Simulation summary

Calculations on CoSi (space group No. 225) with r²SCAN (remark: doubtful: it includes the strain energy of another functional's geometry) yield a relative energy E_rel (reference: P213 structure) of 771.0 meV per atom.

With CHGNet 0.3.0 (machine-learned potential), we obtain for FeSi (space group F-43m) a relative energy E_rel (reference: P213 structure) of 1139 meV per atom.